Q: What does HISS give for trigonal PtVS₃Te (space group P3m1) (in the SnPtS₃Te lattice)?
A: The net magnetic moment μ is 0.2 μB/atom.

Q: What does DFT (PBEsol) give for tetragonal MoCs₂OF₅ (space group I4mm) (-3.6% biaxial strain in (001), no Poisson relaxation)?
A: The net magnetic moment μ is 0.1 μB/atom.

Task: estimate the AM05 result for orthorhombic AlFe (space group Imma).
Answer: net magnetic moment μ 0.8 μB/atom

Q: What does DFT (PBEsol) give for tetragonal Mn₃Sr₂As₂O₂ (space group I-4m2) (in the Ba₂Mn₃As₂O₂ lattice)?
A: The net magnetic moment μ is 0.5 μB/atom.

Q: What does DFT (PBEsol) give for cubic SnCoFeCr (space group F-43m) (remark: doubtful)?
A: The net magnetic moment μ is 0.6 μB/atom.

Task: estimate the DFT (r2SCAN) result for cubic Fe₂Pt (space group Fm-3m).
Answer: net magnetic moment μ 2.4 μB/atom

Task: estimate the rev-vdW-DF2+U result for magnesiocoulsonite (V₂MgO₄) (remark: not the ground state).
Answer: net magnetic moment μ 0.6 μB/atom

Task: estimate the DFT-LDA result for trigonal SnVS₂Se₂ (space group P-3m1) (+2% biaxial strain in (0001), no Poisson relaxation).
Answer: net magnetic moment μ 0.2 μB/atom